First-principles data

Zn15PdO16 (Cm) / r²SCANh (remark: the magnetic order is undecided) / net magnetic moment 0.1 μB/atom